| Formula | Space group | Case | Method | Remark | Result |
|---|---|---|---|---|---|
| bare Si(100), with buckled dimers (p(2×2)) | - | surface Si atom (bonded to 4 Si, and to Hf of the adsorbate; 1.6 Å below the adsorbate-free surface's top heavy atom) beside reacted HfCl4 (split into Cl2Hf (on Si) and 2 × Cl (on Si)), coverage 0.85 per nm² | r²SCAN ΔSCF on r²SCAN+rVV10 geometries | its lab check passed, but had no case like this; other products may be lower | core-level Si 2p3/2 binding energy (from the vacuum level of the adsorbate-free surface, calibrated to one measured line) 104.25 eV; core-level Si 2p3/2 binding-energy shift (relative to the substrate's own line) 0.01 eV; initial-state part of the Si 2p3/2 shift (relative to the substrate's own line) 0.02 eV; final-state (screening) part of the Si 2p3/2 shift (relative to the substrate's own line) -0.01 eV |
| reaction 5 Nb(CH3)3Cl2(g) + 3/2 Si2Cl6(g) + 17 H2(g) → Nb5Si3(s) + 15 CH4(g) + 19 HCl(g) | - | - | ωB97M(2) with measured sublimation enthalpies and rev-vdW-DF2's formation energy of the solid | the same calculation in ωB97M-V missed its lab check | reaction enthalpy at 298 K -7.95 eV |
| hydrogenated silicon nitride glass (SiN:H, H atomic fraction 20%) represented by Si44N62H26 | - | reaction Si-N + CH3OH → Si-OCH3 + H-N of one molecule with one Si-N bond, one representative 1.74 Å bond, attacked Si coordinated by 1 H and 3 N, leaving N by 3 Si at 111° and 126° to that bond | r²SCAN+rVV10 | barely checked against measurements; the glass is a bond-switching model; probably about 0.2 eV too low, to judge by coupled cluster on molecules; the attacked bond doesn't fully break | transition-state energy (relative to the free gas and the empty glass) 2.48 eV; activation barrier (from the molecule's lowest state beside the bond) 1.14 eV |
| reaction AlH3(C2H4)(g) + e⁻ → AlH3(g) + C2H4⁺(g) + 2e⁻ | - | - | r²SCAN-D4//ωB97X-D3(BJ) | not checked against measurements | thermochemical threshold energy at 0 K 10.67 eV |
| gas-phase reaction SiHMe3 + HF → SiHMe2F + CH4 | - | - | ωB97M(2)//PBE0-D3(BJ) | - | reaction enthalpy at 298 K -146.2 kJ/mol |
| Cu | Fm-3m | B-H pair (interstitial B and interstitial H), 108-site supercell, 3.72 Å apart, sharing 1 host neighbour, B beside 6 Cu, H beside 6 Cu | PBEsol on rescaled r²SCAN geometries | not checked against measurements; the lone B has another site of nearly the same energy | binding energy (positive if they attract) -0.022 eV |
| the reaction cyclo[C(CH)CCCHCH]* → CHCCHCHCC* on Si-terminated PtSi(011) (axes b < a < c) | - | - | harmonic transition-state theory on optB88-vdW//rev-vdW-DF2 | the same calculation in rev-vdW-DF2 missed its lab check on barriers | log10 of the forward rate constant in s⁻¹ (200 °C) -12.8; log10 of the forward rate constant in s⁻¹ (300 °C) -8.0; log10 of the forward rate constant in s⁻¹ (400 °C) -4.7; log10 of the backward rate constant in s⁻¹ (300 °C) -4.4 |
| bare CoSi2(111), ending in a Si-Co-Si trilayer | - | surface Co atom (bonded to 7 Si, and to Br of the adsorbate; 0.5 Å below the adsorbate-free surface's top heavy atom; one of 2 alike) beside reacted Br2 (split into 2 × Br (on Co and Si)), coverage 0.91 per nm² | r²SCAN+rVV10 | other products may be lower | shortest bond length Co-Si 2.29 Å; longest bond length Co-Si 2.37 Å; bond length Co-Br (to the adsorbate) 2.52 Å |
| a regular In-O bond near the interface of amorphous Al2O3 on amorphous InGaZn4O7 | - | 2.0 Å into the amorphous InGaZn4O7 from interface 2, total charge 0, reaction: In-O + H2 → In-H + H-O | r²SCAN+rVV10 | one path at one site in one model; not checked against measurements | energy of the initial state relative to the neutral site alone and H2 in the gas 0.39 eV; energy of the transition state relative to the neutral site alone and H2 in the gas 1.20 eV; energy of the final state relative to the neutral site alone and H2 in the gas 0.72 eV |
| α-quartz SiO2 | P3221 | B on Si's site next to a vacancy of O, net spin 0 μB at charge +1 and 1 μB at charge 0, in a metastable form at charge +1 | HISS | such values missed their lab check | vertical emission energy if radiative (electron capture at charge +1) 1.51 eV; vertical photoionization energy (electron release from charge 0) 6.94 eV; vertical emission energy if radiative (hole capture at charge 0) 2.03 eV; vertical photoionization energy (hole release from charge +1) 7.46 eV |
| Pt6/Al(111) | - | most stable cluster geometry obtained, surface reaction not included | PBEsol | the same calculation in r2SCAN+rVV10 missed its lab check; a larger cell may hold a lower, longer shape; rests on an intact structure that is metastable against reacting with the surface; a cluster reacted with the surface in this method | binding energy per atom against isolated adatoms (positive if bound) 0.16 eV; energy to detach one atom as an isolated adatom 0.02 eV; energy per atom relative to the bulk metal -0.47 eV; energy to split into adsorbed clusters of 3 and 3 atoms -0.34 eV |
| gaseous Y(SiH2Cl)Cl2 | - | - | ωB97X-D3(BJ) | - | dipole moment 2.28 D |